| crystal | case | method | remark | lg θ_eq for molecular adsorption at 250 °C, with no reactions considered |
|---|---|---|---|---|
| methylated amorphous SiO2 as a model for SiOCH, with 2.8 Si–CH3 nm⁻² and 1.4 OH nm⁻² | trimethoxy(phenyl)silane adsorbed, at a gas pressure of 10 Pa, in a 1.45 nm² simulation cell | transition-state theory on r2SCAN+rVV10 | not checked against measurements; one patch of a glass that a learned potential made; the slab may have a lower form | -5.7 |